{"formula": "aqueous-phase [Cd(C5H7O2)(OH)(H2O)3]", "case": "octahedral, singlet, ligand bound by 2 carbonyl O; ligand, in any protonation state: acetylacetonate", "xc": "B3LYP-D4/C-PCM with 12 explicit outer waters", "mean bond length from Cd to the ligand's carbonyl O [Å]": 2.303, "average Cd–O(hydroxide) bond length [Å]": 2.189, "d_avg(Cd–OH₂) [Å]": 2.430, "number of H-bonds donated to outer-shell waters": 7, "number of hydrogen bonds accepted from outer-sphere water molecules": 6}